Simulation summary

- orthorhombic Co2RhIr (space group Pmm2): RPBE (remark: doubtful: it includes the strain energy of another functional's geometry) Co3Ir–Rh3Ir mixing energy (Pmm2 endmembers as reference) 13.55 meV atom⁻¹